Si(100)-(2×1), with one H on each dimer atom, etch step (*Ge)2(*GeH)SiF + HF(g) → (*Ge)2SiF2 + *GeH2 (HF breaking the Si-Ge dimer bond; Ge in place of three of the site's Si neighbours), 1.18 nm² cell by HSE06-D3(BJ)//r²SCAN+rVV10 (remark: not checked against measurements) → adsorption energy before reaction (negative if bound) -0.26 eV, reaction energy (from the separated reactants to the product) -1.25 eV
OH-terminated α-quartz SiO2(0001) (9.7 geminal silanols/nm²), etch step (*O)2SiF2 + H2O(g) → (*O)SiF2(OH) + *OH (H2O breaking the Si-O back bond), surface unit cell of 1.44 nm² by RPBE//r²SCAN+rVV10 (remark: not checked against measurements) → adsorption energy before reaction (negative if bound) -0.36 eV, reaction energy (from the separated reactants to the product) 0.24 eV